First-principles data

At the AM05 level, the neutral Si vacancy (site 2 of 2) in tetragonal ordered Hf₀.₅Zr₀.₅SiO₄ (I4̄m2, No. 119) (36 atoms/cell) shows a calculated maximum bandgap in the neighbourhood of the Fermi energy of 3.631 eV and a calculated occupied-unoccupied gap of 0.000 eV.